First-principles data

Task: estimate the HSE06 hybrid DFT result for orthorhombic Ag₂GeSiTe₄ [Fmm2] (ε_[001] = -2%, uniaxial).
Answer: lattice parameter a 8.321 Å, unit cell dimension b 9.877 Å, unit-cell parameter c 11.94 Å, density 5.599 g/cm3, mean NN distance 2.630 Å and distance from tellurium to the closest atom in its first coordination shell 2.491 Å